Simulation summary

| compound | system | theory | lowest principal value of the elastic dipole (positive if it expands the crystal) (charge 0) [eV] | middle principal value of the elastic dipole (positive if it expands the crystal) (charge 0) [eV] | highest principal value of the elastic dipole (positive if it expands the crystal) (charge 0) [eV] |
|---|---|---|---|---|---|
| Si | carbon–aluminum defect pair (C_{i}–Al_{Si}), energetically preferred configuration in each charge state | DFT-HSE06 | -4.2 | 9.8 | 15.4 |